PBEsol gives substitutional Ag on the Hg site in HgSe in P42/mnm, No. 136 (1 in every 16 substituted) (remark: doubtful) a total magnetic moment per cell of 0.412 μ_B and a max. atomic spin moment ms of 0.041 μ_B.
HSE06 gives η-AuSn4(010) in Ccce, No. 68 (11.7 Å thick) a calculated band-gap energy of 0.00 eV.
PBEsol gives ZrTi4Ir(010) in C2/m, No. 12 (6.7 Å thick) a density of states N(E) averaged over approximately EF ± 0.2 eV of 1.591 states/eV per atom.
r²SCAN gives substitutional Fe on the Rh site in ScRhCu2 in P4/mmm, No. 123 (1 in every 8 substituted) (remark: doubtful) a ΔE_sub of 2.61 eV.
SevenNet-l3i5 (machine-learned potential) gives Sr4PbSe5(100) in I4/m, No. 87 (19.6 Å thick) a surface formation energy of 0.43 J/m^2.
HISS gives α-Mg2C3(001) (5.6 Å thick) an EA of 2.30 eV.
PBEsol gives CuI3 in P-1, No. 2 a density of states N(E) averaged over approximately EF ± 0.4 eV of 0.547 states/eV per atom.
PBEsol gives CaTiIr2Ge(100) in I-4m2, No. 119 (4.0 Å thick) a surface formation energy of 1.54 J/m^2.